Computed values

According to r2SCAN+rVV10//rev-vdW-DF2, the elementary step CF3C(O)CO* + * → CF3CO* + CO* on Ir(100) (remark: the same calculation in rev-vdW-DF2 missed its lab check) has an activation barrier from the adsorbed reactant of 0.19 eV.
At the optB88-vdW//rev-vdW-DF2 level, the reaction Me-amd* → CH3NC(CH3)NCH2* + H* on Ru(10-15) precovered with 17.7 Si per nm² (1.35 nm² cell, Me-amd: N,N'-dimethylacetamidinate) (remark: the same calculation in rev-vdW-DF2 missed its lab check on clean surfaces' barriers; the surface itself rearranges; the layer rearranges into a lower form than its reference; the layer is metastable; a lower path, on which other bonds change too, may exist) shows an activation barrier from the adsorbed reactant of 1.72 eV.